Computed values

crystal	functional	remark	thermodynamic threshold (T = 0 K) [eV]
gas-phase dissociative ionization e⁻ + Sn(nBu)Cl2 → Sn(nBu)Cl + Cl⁺ + 2 e⁻	r²SCAN-D4//ωB97X-D3(BJ)	not checked against measurements	15.77
polar dissociation of an isolated CrO2Cl(NH2) molecule to CrO2Cl⁻ and NH2⁺ by electron impact	PBE0-D3(BJ)//ωB97X-D3(BJ)	not checked against measurements; the double hybrid and the other functionals disagree	10.38